elementary step CH₂C(O)CHCO* + * → CHC(O)CHCO* + H* on Ru(101̄1); r2SCAN+rVV10//rev-vdW-DF2 (remark: the same calculation in rev-vdW-DF2 missed its lab check); activation energy (E_a) relative to the adsorbed reactant state: 0.92 eV
surface reaction MoO(C₆H₆)_ads → MoO_ads + C₆H₆_ads over Mo(110); r2SCAN+rVV10//rev-vdW-DF2 (remark: the same calculation in rev-vdW-DF2 missed its lab check; the saddle has no imaginary mode on a rigid slab); activation energy (E_a) relative to the adsorbed reactant state: 0.68 eV